| compound | space group | case | method | remark | result |
|---|---|---|---|---|---|
| HfO2 | Pca21 | Sr on Hf's site next to interstitial H, in its lowest form at each charge | DFT (r2SCAN) | not checked against measurements | relaxation volume of the defect with charge -3, electron chemical potential at the VBM 17.6 Å^3; charge-state -3 relaxation volume, Fermi level pinned to the conduction band edge 12.2 Å^3; change in formation energy per unit tensile biaxial strain in the (001) plane for charge state -3 with the Fermi level at the valence band maximum -222 meV/%; rate of change of formation energy with axial tensile strain, stress applied along [100] only, charge -3, electron chemical potential at the valence band maximum -24 meV/% |
| zinc-blende CdTe | F-43m | vacancy of Te next to a vacancy of Te, in its lowest form at each charge | DFT (r2SCAN) | the pair may not be bound; not checked against measurements | relaxation volume of the defect with charge +4, electron chemical potential at the VBM 85.3 Å^3; charge-state +4 relaxation volume, Fermi level pinned to the conduction band edge 136.3 Å^3; minimum dE_f/dε over defect orientations for biaxial tensile strain in the (001) plane, q = +4, E$_{F}$ at the VBM -144 meV/%; upper bound over defect orientations of the formation energy change per unit tensile biaxial strain in the (001) plane, charge +4, Fermi level at VBM -133 meV/%; strain derivative of the defect formation energy for uniaxial stress along [110] (tensile strain positive), charge state +4, E$_{F}$ at the VBM, minimum over defect orientations -73 meV/%; max. dE_f/dε over orientations (uniaxial stress ∥ [110], tensile ε > 0, q = +4, E$_{F}$ = E$_{VBM}$) -63 meV/% |
| alpha-quartz SiO2 | P3221 | Ge on Si's site next to interstitial O, in its lowest form at each charge | DD-r²SCAN | not checked against measurements | defect relaxation volume for q = 0 18.0 Å^3; formation energy sensitivity to equibiaxial tensile strain in the (001) plane for the defect with charge 0, ∂E$_{form}$/∂ε -44 meV/%; strain derivative of the defect formation energy for uniaxial stress along [100] (tensile strain positive), charge state 0, minimum over defect orientations -23 meV/%; maximum ∂E$_{form}$/∂ε over orientations, uniaxial tension along [100] with lateral relaxation, charge state 0 -15 meV/% |
| cubic Sc2O3 | Ia-3 | interstitial Pd, in the lowest form on its migration path | DFT (r2SCAN) | a rival form or path lies close; not checked against measurements | defect relaxation volume for q = 0 14.4 Å^3 |
| anatase TiO$_{2}$ | I4$_{1}$/amd | nickel in an interstitial position, in the lowest-energy configuration along its migration path | hybrid DFT (HSE06) | a rival form or path lies close; not checked against measurements | relaxation volume of the defect with charge +2, electron chemical potential at the VBM 7.0 Å^3; charge-state +2 relaxation volume, Fermi level pinned to the conduction band edge 6.5 Å^3 |
| beta-Ga$_{2}$O$_{3}$ | - | calcium–chlorine defect pair (Ca$_\text{Ga}$–Cl$_\text{O}$), lowest-energy configuration for each charge state | hybrid DFT (HSE06) | not checked against measurements | relaxation volume of the defect with charge +1, electron chemical potential at the VBM 23.3 Å^3; charge-state +1 relaxation volume, Fermi level pinned to the conduction band edge 30.7 Å^3 |
| w-AlN | - | carbon–sulfur defect pair (C$_\text{N}$–S$_\text{N}$), lowest-energy configuration for each charge state | hybrid DFT (HSE06) | not checked against measurements | defect relaxation volume for q = 0 15.9 Å^3; formation energy sensitivity to equibiaxial tensile strain in the (001) plane for the defect with charge 0, ∂E$_{form}$/∂ε -336 meV/%; strain derivative of the defect formation energy under uniaxial tension along [100], charge state 0 -119 meV/% |
| beta-Si3N4 | P63/m | Fe on Si's site, in its lowest form at each charge | DD-r²SCAN | the spin is unsure; not checked against measurements | defect relaxation volume for q = 0 7.8 Å^3 |
| fluorite CaF$_{2}$ | - | lanthanum–vacancy defect pair (La$_\text{Ca}$–V$_\text{F}$), lowest-energy configuration for each charge state | hybrid DFT (HSE06) | not checked against measurements | relaxation volume of the defect with charge -1, electron chemical potential at the VBM 19.4 Å^3; charge-state -1 relaxation volume, Fermi level pinned to the conduction band edge 7.2 Å^3 |
| diamond cubic Si | Fd$\bar{3}$m | gallium–platinum defect pair (Ga$_\text{Si}$–Pt$_\text{Si}$), lowest-energy configuration for each charge state | DD-r²SCAN | the spin is unsure | relaxation volume of the defect with charge -1, electron chemical potential at the VBM 1.1 Å^3; charge-state -1 relaxation volume, Fermi level pinned to the conduction band edge 3.9 Å^3; minimum dE_f/dε over defect orientations for biaxial tensile strain in the (001) plane, q = -1, E$_{F}$ at the VBM -90 meV/%; upper bound over defect orientations of the formation energy change per unit tensile biaxial strain in the (001) plane, charge -1, Fermi level at VBM 31 meV/%; strain derivative of the defect formation energy for uniaxial stress along [110] (tensile strain positive), charge state -1, E$_{F}$ at the VBM, minimum over defect orientations -138 meV/%; max. dE_f/dε over orientations (uniaxial stress ∥ [110], tensile ε > 0, q = -1, E$_{F}$ = E$_{VBM}$) 54 meV/% |
| cubic diamond (C) | - | magnesium–magnesium defect pair (Mg$_\text{C}$–Mg$_\text{C}$), lowest-energy configuration for each charge state | DD-r²SCAN | - | relaxation volume of the defect with charge -2, electron chemical potential at the VBM 17.8 Å^3; charge-state -2 relaxation volume, Fermi level pinned to the conduction band edge 16.0 Å^3; change in formation energy per unit tensile biaxial strain in the (001) plane for charge state -2 with the Fermi level at the valence band maximum -929 meV/%; strain derivative of the defect formation energy for uniaxial stress along [110] (tensile strain positive), charge state -2, E$_{F}$ at the VBM, minimum over defect orientations -605 meV/%; max. dE_f/dε over orientations (uniaxial stress ∥ [110], tensile ε > 0, q = -2, E$_{F}$ = E$_{VBM}$) -315 meV/% |
| zinc-blende InP | F-43m | Y on In's site next to a vacancy of In, in the lowest form on its migration path | DFT (PBEsol) | a rival form or path lies close; the same calculation in r2SCAN missed its lab check | relaxation volume of the defect with charge -3, electron chemical potential at the VBM -18.7 Å^3; charge-state -3 relaxation volume, Fermi level pinned to the conduction band edge -57.3 Å^3 |
| ordered Hf$_{0.5}$Zr$_{0.5}$O$_{2}$ | Pc | carbon–carbon defect pair (C$_\text{O}$–C$_\text{O}$), ordered alloy, lowest-energy configuration for each charge state | DD-r²SCAN | not checked against measurements | relaxation volume of the defect with charge -2, electron chemical potential at the VBM 7.1 Å^3; charge-state -2 relaxation volume, Fermi level pinned to the conduction band edge 2.8 Å^3; change in formation energy per unit tensile biaxial strain in the (001) plane for charge state -2 with the Fermi level at the valence band maximum -26 meV/%; rate of change of formation energy with axial tensile strain, stress applied along [100] only, charge -2, electron chemical potential at the valence band maximum -47 meV/% |
| monoclinic ZrO2 | P21/c | C on O's site next to Ti on Zr's site, in its lowest form at each charge | hybrid DFT (HSE06) | not checked against measurements | relaxation volume of the defect with charge -2, electron chemical potential at the VBM 2.2 Å^3; charge-state -2 relaxation volume, Fermi level pinned to the conduction band edge 3.3 Å^3; change in formation energy per unit tensile biaxial strain in the (001) plane for charge state -2 with the Fermi level at the valence band maximum -83 meV/%; rate of change of formation energy with axial tensile strain, stress applied along [100] only, charge -2, electron chemical potential at the valence band maximum -85 meV/% |
| zinc-blende GaP | F-43m | Mg on Ga's site next to a vacancy of P, in its lowest form at each charge | DD-r²SCAN | not checked against measurements | relaxation volume of the defect with charge -1, electron chemical potential at the VBM -11.7 Å^3; charge-state -1 relaxation volume, Fermi level pinned to the conduction band edge -8.8 Å^3; minimum dE_f/dε over defect orientations for biaxial tensile strain in the (001) plane, q = -1, E$_{F}$ at the VBM 40 meV/%; upper bound over defect orientations of the formation energy change per unit tensile biaxial strain in the (001) plane, charge -1, Fermi level at VBM 148 meV/%; strain derivative of the defect formation energy for uniaxial stress along [110] (tensile strain positive), charge state -1, E$_{F}$ at the VBM, minimum over defect orientations -11 meV/%; max. dE_f/dε over orientations (uniaxial stress ∥ [110], tensile ε > 0, q = -1, E$_{F}$ = E$_{VBM}$) 94 meV/% |
| 4H-SiC | - | aluminum–oxygen defect pair (Al$_\text{Si}$–O$_\text{i}$), lowest-energy configuration for each charge state | hybrid DFT (HSE06) | not checked against measurements | defect relaxation volume for q = 0 13.0 Å^3; formation energy sensitivity to equibiaxial tensile strain in the (001) plane for the defect with charge 0, ∂E$_{form}$/∂ε -290 meV/%; strain derivative of the defect formation energy for uniaxial stress along [100] (tensile strain positive), charge state 0, minimum over defect orientations -139 meV/%; maximum ∂E$_{form}$/∂ε over orientations, uniaxial tension along [100] with lateral relaxation, charge state 0 -66 meV/% |